Simulation summary

Within rev-vdW-DF2, the decomposition of chemisorbed or physisorbed SiClF₂ to surface-bound SiF₂ and Cl on Si/Ti-terminated Ti₅Si₃(0001) (remark: not checked against measurements; the program warned about an electronic state) is found to have a reaction energy with each species adsorbed separately of -1.30 eV. Within one-shot HSE06 on r2SCAN+rVV10 orbitals and geometries, a free-standing (001) film of 6 cation layers cut from θ (C2/m) Al2O3 (indexed on a 11.8 × 2.9 × 5.6 Å cell, 2×1 cell, with 3 H2O taken up on each face per 34 Å² cell) (remark: the same calculation in r2SCAN+rVV10 missed its lab check) is found to have a reaction energy per H₂O taken up by the bare film (negative if exothermic) of -1.628 eV. A surface O atom (bonded to H and Si, and to Ni of the adsorbate; 0.4 Å below the adsorbate-free surface's top heavy atom) beside the adsorbed product of the step O-H* + Ni(iPr-amd)2 → O-Ni(iPr-amd)* + HiPr-amd (iPr-amd = N,N'-diisopropylacetamidinato) on α-cristobalite SiO₂(101) with 4.9 Q³ silanols/nm² (areal coverage of 0.61 per square nanometer) was studied in PBEsol ΔSCF on r2SCAN+rVV10 geometries (remark: its lab check passed, but had no case like this; the product may have lower forms), where its O 1s binding energy (referenced to the vacuum level of the adsorbate-free surface, calibrated to one measured line) equals 539.06 eV and its O 1s relative binding energy (substrate line set to zero) equals 1.11 eV. Within GGA-PBEsol, (Mg, Zr)-codoped w-AlN with Mg on 16.7% and Zr on 16.7% of cation sites (ε = -1% (biaxial), (0001) film, Al₃₂Mg₈Zr₈N₄₈ SQS supercell, collective wurtzite-to-wurtzite inversion via the layered-hexagonal geometry) (remark: the same calculation in r2SCAN+rVV10 missed its lab check; real films switch at far lower fields) is found to have a homogeneous-switching coercive field from the path's steepest slope, forward of 25.2 MV/cm and a backward intrinsic coercive field (maximum-slope estimate from the switching path) of 24.6 MV/cm. the reaction HfCp2NCl* → HfCp2Cl* + N* on Hf/N-terminated HfN(100) was studied in harmonic transition-state theory on r2SCAN+rVV10//rev-vdW-DF2 (remark: the same calculation in rev-vdW-DF2 missed its lab check on barriers; only an estimate, as no saddle converged), where its log10 of the forward rate constant in s⁻¹ at 200 °C equals -15.6, its log10 of the forward rate constant in s⁻¹ at 300 °C equals -11.0, its log10 of the forward rate constant in s⁻¹ at 400 °C equals -7.7 and its log10(k_rev/s⁻¹) at 300 °C, per site at unit coverages equals 2.6. An O atom (bonded to 1 In and 2 Ga; 3.10 Å from the defect) at an O vacancy holding one H (charge -1; as H on metal; the missing O was bonded to 1 In and 2 Ga; nearest metals Ga at 1.4 Å, Ga at 1.6 Å, In at 2.4 Å, Ga at 2.9 Å and Ga at 3.4 Å) in amorphous In-Ga-O with In:Ga = 1:5 was studied in r²SCAN (remark: such values missed their lab check; a learned potential made the glass; metals trap two of the electrons, and in HSE06 such forms are almost never as stable as charge +1), where its ¹⁷O quadrupole coupling constant (C_Q) equals 6.26 MHz and its electric-field-gradient (EFG) asymmetry η equals 0.50. Within ωB97M-V/SMD//B3LYP-D4 with no outer waters, aqueous [Co(C10H12N2O8)(OH)]³⁻ (distorted octahedral, quartet, ligand bound by 2 amine N and 3 carboxyl O; ligand, in any protonation state: ethylenediaminetetraacetate) is found to have a min. WBI, Co–O(ligand carboxyl) of 0.13, a maximum Co–O(carboxyl) Wiberg bond index (WBI) of 0.16, a minimum Co–N(amine) Wiberg bond order of 0.14, a highest Co–amine N Wiberg bond index to the ligand of 0.15 and a WBI(Co–OH) of 0.30. the reaction Rh(Me-amd)(CO)2* → Rh(Me-amd)(CO)* + CO* on Rh(111) precovered with 10.2 H per nm² (1.57 nm² cell, Me-amd: N,N'-dimethylacetamidinate) was studied in r2SCAN+rVV10//rev-vdW-DF2 (remark: the same calculation in rev-vdW-DF2 missed its lab check on clean surfaces' barriers; the slab's lower magnetic state isn't used), where its TS energy vs. gas-phase reactant equals -3.75 eV and its transition-state destabilisation relative to the clean surface, both energies referenced to the gas (positive = less stable) equals 0.21 eV. The reaction ZnEt* → Zn* + Et* (further dissociation; following ZnEt2 → ZnEt* + Et*; the grafted Zn is bonded to two O of the surface) on anatase-TiO₂ (101) surface without adsorbates (periodic surface cell, 1.16 nm²) was studied in transition-state theory on HSE06-D3(BJ)//r2SCAN+rVV10 (remark: not checked against measurements; a lower path may exist), where its log10 of the rate constant in s⁻¹ at 100 °C equals -4.7, its log10 of the rate constant in s⁻¹ at 200 °C equals -1.1, its log10 of the rate constant in s⁻¹ at 300 °C equals 1.2 and its log10 of the rate constant in s⁻¹ at 400 °C equals 2.8. Within r2SCAN on HSE06 geometries, C on Si's site next to Hf on Si's site in beta-Si3N4 (space group P63/m) (charge -3, spin 1/2, about C1 symmetry, nucleus: Si with 4 N at 1.77 to 1.91 Å and 1 C at 1.93 Å, 1.93 Å from the atom with the most spin) is found to have an atomic spin population (Voronoi partitioning) of 0.009 electrons. Ni_Ta in ε-TaN(101̄1) (N termination, site depth 3.7 Å) was studied in RPBE on rescaled rev-vdW-DF2 geometries (remark: the same calculation in rev-vdW-DF2 missed its lab check on pure metals), where its energy of substituting an atom from ferromagnetic solid nickel for tantalum, with the removed atom going to solid tantalum equals 3.86 eV. Mn solute substituting for Al at the 60° dislocation with Burgers vector 1/2⟨110⟩ in cubic Al (space group Fm3̄m) (Burgers vector b = 1/2⟨110⟩, ξ = ⟨110⟩, glide on (111), linear defect density of 1 per 8.5 Å) was studied in GGA-PBEsol, where its nearest-neighbor distance of Mn at the dislocation core equals 2.58 Å, its Löwdin atomic charge of Mn at the dislocation core equals 0.43 e, its local magnetic moment of Mn at the dislocation core (Hirshfeld partitioning) equals 0.73 Bohr magnetons, its distance from the dislocation core center to the most stable site equals 2.9 Å and its excess Voronoi cell volume at its preferred segregation site in the solute-free core equals -2.3 %. Within r2SCAN+rVV10, monoclinic P21/c HfO₂ co-doped with Ba (6.25%) and Nb (12.5%) on the cation sublattice (0 GPa, Hf₂₆Nb₄Ba₂O₆₄ quasirandom supercell, single configuration) (remark: not checked against measurements) is found to have a BH of 162 GPa and a G_VRH of 85 GPa. Cr_Y in Y₃Al₅O₁₂ garnet was studied in DD-RSH-CAM (remark: a charge may not be stable; the carriers may be the host's own; this method missed its lab check), where its minimum stable charge state equals -3 e. an H-occupied O vacancy in amorphous In-W oxide with In:W = 14:1 (EF = E_CBM, μ referenced to ½O₂ and ½H₂) was studied in HSE06 (relaxed in HSE06) (remark: a learned potential made the glass; not checked against measurements; single trapped electrons weren't searched, and may be lower in hybrids), where its σ(E_f) over sites, q = +1 equals 0.37 eV. the gas-phase protolysis ScCp2Cl + HI → ScCpClI + CpH was studied in transition-state theory with Eckart tunneling on ωB97M-V//ωB97X-D3(BJ) (remark: this method missed its lab check on rates), where its log₁₀ reaction probability per collision (100 °C, high-pressure limit) equals -7.6, its log₁₀ reaction probability per collision (200 °C, high-pressure limit) equals -7.0, its log₁₀ reaction probability per collision (300 °C, high-pressure limit) equals -6.6 and its log₁₀ reaction probability per collision (400 °C, high-pressure limit) equals -6.3. Within r2SCAN+rVV10//rev-vdW-DF2, the reaction chd* → cyclo[CH2CHCHCHCHCH]* + H* on Ru(0001) precovered with 1.9 (MeCp) per nm² (1.59 nm² cell, chd: 1,3-cyclohexadiene) (remark: the same calculation in rev-vdW-DF2 missed its lab check on clean surfaces' barriers) is found to have an energy barrier for the surface reaction from the adsorbed initial state of 0.20 eV. a shorted capacitor of polar (Pca21) Hf0.5Zr0.5O2 (001) between V(111) electrodes (8 cation planes thick, ordered alloy, bcc V strained to fit the film, abrupt single-domain model, polarization counted from cubic fluorite) was studied in r2SCAN+rVV10 (remark: this method missed its lab check; an electrode reconstructed; includes any change in the interface's bonding), where its ferroelectric modulation of the electron barrier height (polarisation away from minus towards the electrode) equals -0.21 eV and its screening length λ_eff equals -0.016 Å. Within r²SCAN, a Ga atom (bonded to 4 O and 1 H; to 6 O without the defect; 2.14 Å from the defect) at an O vacancy holding two H (charge 0; as two H on metals; the missing O was bonded to 1 In and 2 Ga; nearest metals Ga at 2.0 Å, Ga at 2.2 Å, In at 2.7 Å, In at 3.4 Å and In at 3.6 Å) in a-In–Ga–Zn–O with cation ratio In:Ga:Zn = 3:1:1 (remark: not checked against measurements; a learned potential made the glass; with the core hole its sign may differ) is found to have an initial-state Ga 1s binding energy relative to the average for gallium in the defect-free film of 0.34 eV and an initial-state Ga 1s core-level shift (CLS) from the same atom's binding energy in the pristine structure of 0.65 eV. An O atom (bonded to 3 In and 1 Zn at 2.08 to 2.24 Å) in a-In–Ga–Zn–O with cation ratio In:Ga:Zn = 3:2:1 (defect-free quenched configuration #4) was studied in HSE06 on r2SCAN geometries (remark: such values missed their lab check; a learned potential made the glass), where its ¹⁷O quadrupole coupling constant (C_Q) equals 3.54 MHz. An O atom (bonded to 2 Ga and 1 Zn; 3.97 Å from the defect) at an O vacancy (charge 0; the missing O was bonded to 1 Ga and 2 Zn; nearest metals Ga at 1.5 Å, Zn at 1.5 Å, Zn at 2.1 Å, Ga at 3.2 Å and Zn at 3.4 Å) in amorphous Ga-Zn-O with Ga:Zn = 1:2 was studied in r²SCAN (remark: such values missed their lab check; a learned potential made the glass), where its ¹⁷O quadrupole coupling constant (C_Q) equals 4.95 MHz and its electric-field-gradient (EFG) asymmetry η equals 0.77. Within PBEsol (partly with r2SCAN force constants) + T-matrix and Boltzmann transport, Rh_Ge in zinc-blende Ge₀.₅Si₀.₅ (ordered structure, neutral charge state with 1 unpaired electron) (remark: the same calculation in r2SCAN missed its lab check; leaves out scattering by the defect's spin or reorientation; rough, as its electronic state depends on the k-points; the real, disordered material conducts heat much less well) is found to have a kL (300 K, defect conc. 1e17 cm⁻³) of 107 W/m-K, a κL at 300 K with 1 × 10¹⁸ defects/cm³ of 96.4 W/m-K, a kL (300 K, defect conc. 1e19 cm⁻³) of 68.7 W/m-K, a lattice thermal conductivity κL (300 K, 1e20 defects/cm³) of 31.6 W/m-K and a kL (300 K, defect conc. 1e21 cm⁻³) of 10.4 W/m-K. Within r2SCAN-D4//rev-vdW-DF2, solid Os(cod)(acac)2 (molecular crystal, space group P21/c, 4 formula units per primitive cell, hypothetical packing copied from the Ru analogue) (remark: the same calculation in rev-vdW-DF2 missed its lab check on differences between like compounds) is found to have a static energy of sublimation ΔE_sub, phonons and molecular vibrations excluded of 118.6 kJ mol⁻¹, an estimated sublimation enthalpy ΔH_sub at 298 K (static ΔE_sub − 2RT) of 113.6 kJ mol⁻¹ and a D4 vdW part of the vibrationless sublimation energy of 79.5 kJ mol⁻¹. Within r²SCAN, an In atom (bonded to 5 O and 1 H; to 6 O without the defect; 2.00 Å from the defect) at an O vacancy holding one H (charge +1; as H on metal; the missing O was bonded to 1 In and 3 Zn; nearest metals Zn at 2.0 Å, In at 2.2 Å, Zn at 2.3 Å, In at 3.0 Å and Zn at 3.1 Å) in amorphous In-Zn-O with In:Zn = 1:1 (remark: not checked against measurements; a learned potential made the glass; includes a lasting rearrangement of the glass; without the cell's charged background, about 0.2 eV higher per unit of positive charge; with the core hole its sign may differ) is found to have an initial-state In 1s binding energy relative to the average for indium in the defect-free film of 0.52 eV and an initial-state In 1s core-level shift (CLS) from the same atom's binding energy in the pristine structure of 0.43 eV. An ordered monolayer of the alkyne C12H5F17 (R-C≡CH → RCC* + ½ H2, R = 1H,1H,2H,2H-perfluorodecyl) on adsorbate-free Cu(100) surface was studied in rev-vdW-DF2 (remark: this kind of calculation missed its lab check), where its surface density that minimises the energy per adsorbed molecule (2.25, 2.63 and 3.16 compared) equals 2.63 molecules/nm². Within r²SCAN, an O atom (bonded to 2 In and 2 Zn; 3.64 Å from the defect) at an O vacancy (charge +2; the missing O was bonded to 3 In; nearest metals In at 2.1 Å, In at 2.2 Å, In at 2.4 Å, Ga at 3.2 Å and In at 3.3 Å) in InGaZnO₄ in the amorphous phase (remark: such values missed their lab check; a learned potential made the glass) is found to have a ¹⁷O quadrupole coupling constant (C_Q) of -2.09 MHz and an electric-field-gradient (EFG) asymmetry η of 0.62. Within ωB97X-D3(BJ), the gas-phase silylation Ti(CH3)2Cp2 + SiH4 → Ti(SiH3)(CH3)Cp2 + CH4 is found to have a ΔS‡ (298 K, 1 bar, singlet path, vs. separated reactants) of -172.3 J/(mol K) and a ZPE correction to the singlet barrier height measured from the isolated reactants of 14.9 kJ mol⁻¹. An O atom (bonded to 4 Zn at 1.93 to 1.99 Å) in amorphous In-Zn-O with In:Zn = 1:3 (defect-free quenched configuration #6) was studied in r²SCAN (remark: such values missed their lab check; a learned potential made the glass), where its ¹⁷O quadrupole coupling constant (C_Q) equals -1.68 MHz and its electric-field-gradient (EFG) asymmetry η equals 0.40. An ordered monolayer of the thiol C6H6S (R-SH → RS* + H*, R = phenyl, H* on a surface anion) on clean RuO₂(110) (grafting density 2.55 molecules/nm², 1 per simulation cell) was studied in r2SCAN+rVV10 on rev-vdW-DF2 geometries (remark: not checked against measurements; r2SCAN+rVV10's magnetism here may be an artefact), where its bare-substrate work function equals 5.61 eV. Within r²SCAN, the Te_As–C_As complex in CuAu-I ordered In₀.₅Ga₀.₅As (In and Ga in alternate (001) planes (the real alloy is mostly random), charge 0, Cs symmetry, local vibrational mode: the highest of 3, mainly a stretch of Ga-C) is found to have a harmonic vibrational frequency of 574 cm-1, a harmonic vibrational frequency (64-site supercell, single k-point) of 583 cm-1 and a vibrational frequency in the harmonic approximation with the defect's C labelled as ¹³C rather than ¹²C of 553 cm-1. Within r2SCAN molecular dynamics, the recoil ejection of Hf(NH3) from the surface of aminated monoclinic HfO2(001), with 3.8 bridging NH2 and 3.8 bridging OH per nm², then modified (added HF: 0.9 per nm²) (centre-of-mass kick of 19.27 eV on Hf(NH₃) along the outward normal, anchored by 5 Hf-O and 1 Hf-F bonds, Hf 2.72 Å under the highest atom, 1.06 nm² cell, 0 K, one trajectory, fragment defined as the kicked atoms plus attached ligands, excluding any that came off) (remark: may be off, as the trajectory didn't conserve energy well) is found to have a backward pull on the departing fragment at 412.73 fs of 0.12 eV/Å and a backward pull on the departing fragment at 442.15 fs of -0.63 eV/Å. Within r2SCAN+rVV10 on rescaled r2SCAN geometries, bromine trapped by the aluminum vacancy in cubic RhAl (space group Pm3̄m) (Br coordination: 8 Rh + 6 Al, incl. E_f of the Al vacancy, μ_Br from Br₂(g), μ_Al from elemental Al) (remark: not checked against measurements) is found to have a solution energy E_sol excluding zero-point energy of 5.62 eV and a solution energy with zero-point vibrational energy (ZPVE) evaluated at the r2SCAN level of 5.64 eV.